Calculated properties

formula; symmetry; method; result
orthorhombic As2 Au1 Cu1 Sr2; Pmm2; r2SCAN+rVV10; energy of formation -1.0 eV/atom
tetragonal Br1 C2 N2 Ni1 Rb1; I4/mmm; r²SCAN; volume 21 Å³/atom
U3Rh2HgZn3; P-62m; GGA-PBEsol; PBEsol gap of the bands other than f, at the valence in the Hubbard-I limit 0.0 eV
orthorhombic Ge1 Lu1 Rh1; Pnma; GGA-PBE; calculated band gap 0.0 eV